## ordered K0.5Na0.5I (No. 166)
r²SCAN+rVV10 shifted to the HSE06 gap results
direct absorption edge (α = 1 μm⁻¹): 4.87 eV
computed optical absorption onset relative to E_g: 0.02 eV
direct absorption edge (α = 10 μm⁻¹): 5.70 eV
direct-transition absorption coefficient α(589 nm): 0.00 per μm
ideal solar conversion efficiency of a 0.5 micron thick PV cell without phonon-assisted absorption: 0.0 %

## NpTlNaCl5 (No. 15)
r²SCAN+U results
minimum Na–Cl interatomic distance: 2.64 angstrom
minimum Np–Cl interatomic distance: 2.74 angstrom
minimum Tl–Cl interatomic distance: 3.16 angstrom